Simulation summary

Formula & Space group & Method & Heat of formation [eV/atom] \\
\hline
BePbGeO$_4$ & P6$_3$, hexagonal & DFT (r2SCAN) & -2.01 \\
Y$_2$Te & I4/mmm, tetragonal & DFT (PBEsol) & -0.93 \\
Ag2GaTe3 & Imm2 & r2SCAN+rVV10 & -0.17 \\
CdMg$_{14}$CuO$_{16}$ & Pmmm, orthorhombic & r2SCAN+U & -2.76 \\
CaGeTe$_2$ & R$\bar{3}$m, rhombohedral & r2SCAN+rVV10 & -0.90 \\
Ba4RuO6 & R-3c & DFT (r2SCAN) & -2.47 \\
Sr2PdCu & P21/m & DFT (r2SCAN) & -0.35 \\
Pt$_4$Mo & I4/m, tetragonal & DFT (r2SCAN) & -0.28 \\
TlCuMnS2 & I-4m2 & DFT (r2SCAN) & -0.68 \\
Mn$_6$MgGe$_6$ & Cmmm, orthorhombic & DFT (r2SCAN) & -0.13 \\
RbHfSe2 & P-3m1 & r2SCAN+rVV10 & -1.44 \\
Pd$_5$Mn$_3$ & Cmmm, orthorhombic & DFT (r2SCAN) & -0.48 \\
CdZn3S4 & I-42m & r2SCAN+rVV10 & -0.92 \\
NiPr$_2$ & C2/m, monoclinic & DFT (r2SCAN) & -0.17 \\
Zr$_2$YN$_3$ & P$\bar{3}$m1, trigonal & DFT (r2SCAN) & -1.96 \\
quartz-type BAsO$_4$ & - & DFT (r2SCAN) & -1.79 \\